LDA predicts that a 6-layer stack of WSe2 in AbA BcB CaC BcB AbA BcB stacking (sites lettered from the bottom, anions in capitals) (remark: not checked against measurements) has a spacing between the facing atomic planes of layers 1 and 2 (from the bottom) of 3.077 Å, a spacing between the facing atomic planes of layers 2 and 3 (from the bottom) of 3.086 Å, a spacing between the facing atomic planes of layers 3 and 4 (from the bottom) of 3.088 Å, a spacing between the facing atomic planes of layers 4 and 5 (from the bottom) of 3.088 Å and a spacing between the facing atomic planes of layers 5 and 6 (from the bottom) of 3.079 Å.
r2SCAN+rVV10 gives a 4-layer stack of GaSe in AbbA BaaB AbbA BaaB stacking (sites lettered from the bottom, anions in capitals) a spacing between the facing atomic planes of layers 1 and 2 (from the bottom) of 3.321 Å, a spacing between the facing atomic planes of layers 2 and 3 (from the bottom) of 3.318 Å and a spacing between the facing atomic planes of layers 3 and 4 (from the bottom) of 3.321 Å.
optB86b-vdW predicts that a GaS multilayer of 4 layers with stacking sequence AbbA, CaaC, AccA, CaaC (atomic planes listed from the bottom, A/B/C for anions and a/b/c for cations) (remark: not checked against measurements) has a spacing between the facing atomic planes of layers 1 and 2 (from the bottom) of 3.123 Å, a spacing between the facing atomic planes of layers 2 and 3 (from the bottom) of 3.152 Å and a spacing between the facing atomic planes of layers 3 and 4 (from the bottom) of 3.159 Å.
rev-vdW-DF2 gives a 5-layer stack of InSe in AbbA BccB AbbA CaaC AbbA stacking (atomic planes listed from the bottom, A/B/C for anions and a/b/c for cations) (remark: not checked against measurements; sensitive to the choice of valence shells) a spacing between the facing atomic planes of layers 1 and 2 (from the bottom) of 3.010 Å, a spacing between the facing atomic planes of layers 2 and 3 (from the bottom) of 3.007 Å, a spacing between the facing atomic planes of layers 3 and 4 (from the bottom) of 3.008 Å and a spacing between the facing atomic planes of layers 4 and 5 (from the bottom) of 3.012 Å.
LDA predicts that a 3-layer stack of α-In2Se3-type Ga2Se3 (fourfold side down) in AbBcA BcCaB CaAbC stacking (atomic planes listed from the bottom, A/B/C for anions and a/b/c for cations) (remark: not checked against measurements; rough, as the gap is nearly or fully closed) has a spacing between the facing atomic planes of layers 1 and 2 (from the bottom) of 2.972 Å and a spacing between the facing atomic planes of layers 2 and 3 (from the bottom) of 2.968 Å.